{"formula": "monoclinic Ag3Au4Al2", "sg": "C2/m, monoclinic", "xc": "DFT (r2SCAN)", "cell volume per atom [Å³ per atom]": 16.8}
{"formula": "BaPbGeS4", "sg": "P21/m", "xc": "r2SCAN+rVV10", "cell volume per atom [Å³ per atom]": 26.1}
{"formula": "CsNaSr2Cl6", "sg": "R3", "xc": "r2SCAN+rVV10", "cell volume per atom [Å³ per atom]": 32.2}
{"formula": "tetragonal Sr8Mn3RuO16", "sg": "I4/mmm, tetragonal", "xc": "r2SCAN+U", "cell volume per atom [Å³ per atom]": 13.3}
{"formula": "trigonal MgInIO6", "sg": "P-31c, trigonal", "xc": "DFT (r2SCAN)", "cell volume per atom [Å³ per atom]": 11.8}
{"formula": "monoclinic VO2Te", "sg": "C2/m, monoclinic", "xc": "r2SCAN+U", "cell volume per atom [Å³ per atom]": 14.1}
{"formula": "tetragonal Rb2SeI2Cl4", "sg": "I4/m, tetragonal", "xc": "r2SCAN+rVV10", "cell volume per atom [Å³ per atom]": 32.1}
{"formula": "orthorhombic Ca3Ga2Si2", "sg": "Immm, orthorhombic", "xc": "DFT (r2SCAN)", "cell volume per atom [Å³ per atom]": 23.5}